crystal & case & functional & remark & infrared band strength per cell, summed over the two in-plane axes [km/mol] \\
\hline
α-cristobalite SiO$_2$(101) slab bearing 4.9 single silanols (≡Si-OH) per square nanometer of surface & band of the umbrella of CH3 bonded to Al (4 modes per cell) at the reacting site after the step O-SiMe3* + Al2Me6 → O-Al2Me5* + SiMe4 (earlier: SiMe3(NMe2) binds at O-H and loses NMe2 as HNMe2), in-plane cell area of 1.6 nm² & PBEsol & not checked against measurements; the product may have lower forms; rough, from few k-points & 160 \\